{"formula": "PdHfS2", "sg": "Pnma", "xc": "DFT (r2SCAN)", "ρ_calc [g cm⁻³]": 7.83, "decomposition energy ΔEd (compound minus competing phases) [meV/atom]": 90, "cohesive energy Ec [eV/atom]": 5.37}
{"formula": "CsAg3Se2", "sg": "P-3m1", "xc": "DFT-PBE", "ρ_calc [g cm⁻³]": 4.71, "decomposition energy ΔEd (compound minus competing phases) [meV/atom]": -58, "cohesive energy Ec [eV/atom]": 2.74}